Simulation summary

formula & space group & method & calculated least direct gap [eV] & observed \\
\hline
WO3 & Pmn21 & HSE & 3.91 & WO3 (P21/c): smallest direct gap 3.5 eV (direct optical gap, photoelectrochemical) \\